First-principles data

When VMnO$_{4}$ (P2$_{1}$/c) is calculated with r²SCAN+rVV10, the crystal density is 4.96 g cm⁻³, the cohesive energy is 5.69 eV atom⁻¹ and the density of states at the Fermi energy is 0.13 per eV per atom. We ran r²SCAN+D3 on Mg(OH)$_{2}$·H$_{2}$O (P1) and found that its calculated smallest direct gap is 4.37 eV.